Simulation summary

r2SCAN gives intermetallic YAu7Ga5 (No. 44) a states at the Fermi level per eV per atom of its element (Y 4d) of 0.41, a states at the Fermi level per eV per atom of its element (Au 5d) of 0.062, a states at the Fermi level per eV per atom of its element (Ga 4s) of 0.060 and a states at the Fermi level per eV per atom of its element (Ga 4p) of 0.19.
r2SCAN gives Mg4MnNb3N8 (magnesium manganese niobium nitride) (No. 166) a states at the Fermi level per eV per atom of its element (Mn 3d) of 0.91, a states at the Fermi level per eV per atom of its element (Nb 4d) of 0.84 and a states at the Fermi level per eV per atom of its element (N 2p) of 0.22.